Compound	Space group	Theory	Spectral reflectance R(λ) at 450 nm [%]	Spectral reflectance R(λ) at 550 nm [%]	Spectral reflectance R(λ) at 633 nm [%]	Spectral reflectance R(λ) at 650 nm [%]
Ca5Pd2Ag2	#64	DFT (r2SCAN)	51	57	61	62
Ag3Ga5	#25	DFT (r2SCAN)	86	84	85	86
NiPd3Zn12	#123	DFT (r2SCAN)	56	55	57	61
La2Fe3Co	#166	DFT (r2SCAN)	53	57	59	59
Y6Pt5Au	#65	DFT (r2SCAN)	29	46	48	48
Sc2AuAs	#63	DFT (r2SCAN)	44	45	44	43
Sc5ZrSb6	#12	r2SCAN+rVV10	45	44	45	45
Ru2AlP	#63	DFT (r2SCAN)	40	47	50	50
Sr2Ca6IrPt	#225	DFT (r2SCAN)	51	48	53	52
Y4AlGe4	#12	DFT (r2SCAN)	46	50	46	46
ScMgIr4Ga2	P4/mmm	DFT (r2SCAN)	51	51	46	46
Ca2AlGe2	#12	DFT (r2SCAN)	49	47	47	47
SrCaLa2Ni	#123	DFT (r2SCAN)	51	58	62	61
bct In	-	DFT (r2SCAN)	90	88	90	90
CuNbSe2	#186	DFT (r2SCAN)	39	40	45	45
Ag4Au4In	#139	DFT (r2SCAN)	59	83	89	90